DFT results

formula; symmetry; method; result; measured
LiScSi₂O₆; C2/c; HSE; "electronic permittivity 2.87; refractive index 1.69; birefringence 0.011; reflectance below the gap 0.066; electronic polarisability 10.1 Å³ per formula unit"; refractive index = 1.71 (spodumene type, at 589 nm, middle principal value)
YP₃O₉; Cc; HSE; "electronic permittivity 2.37; refractive index 1.54; birefringence 0.023; reflectance below the gap 0.045; electronic polarisability 14.3 Å³ per formula unit"; -
LaNiB₃O₇; Cmme; r2SCAN+U and HSE06; "electronic permittivity 3.53; ionic permittivity 8.27; refractive index 1.88; birefringence 0.021; reflectance below the gap 0.093; electronic polarisability 12.0 Å³ per formula unit"; -
Han blue (BaCuSi₄O₁₀); -; r2SCAN and HSE06; "electronic permittivity 2.57; ionic permittivity 3.81; refractive index 1.60; birefringence 0.041; reflectance below the gap 0.054; electronic polarisability 18.5 Å³ per formula unit"; refractive index = 1.593 (effenbergerite, at 589 nm, along c)